Calculated properties

[r2SCAN-D4//ωB97X-D3(BJ)] the gas-phase dissociation CF3Cl → CF2Cl + F (remark: not checked against measurements): 0 K bond dissociation energy = 5.09 eV
[r2SCAN-D4//ωB97X-D3(BJ)] gas-phase dissociation CuH(vtms) → Cu(vtms) + H, vtms: vinyltrimethylsilane (remark: not checked against measurements): 0 K bond dissociation energy = 3.64 eV
[r2SCAN-D4//ωB97X-D3(BJ)] the gas-phase dissociation GeCl4(PMe3) → GeCl3(PMe3) + Cl (remark: not checked against measurements): 0 K bond dissociation energy = 3.13 eV
[ωB97M-V//ωB97X-D3(BJ)] the gas-phase dissociation CCl4 → CCl3 + Cl (remark: not checked against measurements): 0 K bond dissociation energy = 2.92 eV
[r2SCAN-D4//ωB97X-D3(BJ)] the gas-phase dissociation Y(NH2)2 → Y(NH2) + NH2 (remark: not checked against measurements): 0 K bond dissociation energy = 3.91 eV
[B2GP-PLYP-D3(BJ)//ωB97X-D3(BJ)] the gas-phase dissociation MoCl(CO) → MoCl + CO (remark: not checked against measurements): 0 K bond dissociation energy = 1.48 eV
[r2SCAN-D4//ωB97X-D3(BJ)] gas-phase bond fission of AlF2Br yielding AlFBr + F (remark: not checked against measurements): 0 K bond dissociation energy = 6.44 eV
[r2SCAN-D4//ωB97X-D3(BJ)] gas-phase bond fission of AlCl(OSiH3) yielding Al(OSiH3) + Cl (remark: not checked against measurements): 0 K bond dissociation energy = 3.28 eV
[B2GP-PLYP-D3(BJ)//ωB97X-D3(BJ)] gas-phase bond fission of SeO2(OH)2 yielding SeO(OH)2 + O (remark: not checked against measurements): 0 K bond dissociation energy = 2.41 eV
[r2SCAN-D4//ωB97X-D3(BJ)] gas-phase dissociation Rh(C5Me5)(cod) → Rh(cod) + C5Me5, cod: 1,5-cyclooctadiene (remark: not checked against measurements): 0 K bond dissociation energy = 3.81 eV
[ωB97M-V//ωB97X-D3(BJ)] gas-phase dissociation ZnEt(NMe2) → Zn(NMe2) + C2H5 (remark: not checked against measurements): 0 K bond dissociation energy = 2.99 eV
[B2GP-PLYP-D3(BJ)//ωB97X-D3(BJ)] gas-phase dissociation SnH2Me → SnHMe + H (remark: not checked against measurements): 0 K bond dissociation energy = 1.90 eV
[B2GP-PLYP-D3(BJ)//ωB97X-D3(BJ)] gas-phase dissociation AlMe(CF3) → AlMe + CF3 (remark: not checked against measurements): 0 K bond dissociation energy = 1.85 eV
[ωB97M-V//ωB97X-D3(BJ)] gas-phase bond fission of TeOF yielding TeO + F (remark: not checked against measurements): 0 K bond dissociation energy = 3.69 eV
[PBE0-D3(BJ)//ωB97X-D3(BJ)] gas-phase dissociation Ta(OMe)3 → Ta(OMe)2 + OCH3 (remark: not checked against measurements; a ground state's spin is unsure): 0 K bond dissociation energy = 4.70 eV
[ωB97M-V//ωB97X-D3(BJ)] gas-phase dissociation MoCpH(CO)3 → MoCpH(CO)2 + CO (remark: not checked against measurements; far from the other functionals; a ground state's spin is unsure): 0 K bond dissociation energy = 2.05 eV